| Compound | Symmetry | Functional | Calculated widest gap near the Fermi level [eV] | Calculated gap between filled and empty levels [eV] |
|---|---|---|---|---|
| ordered Mg₀.₁₂₅Cd₀.₅Zn₀.₃₇₅O | Pm, monoclinic | DFT-LDA | 0.218 | 0.218 |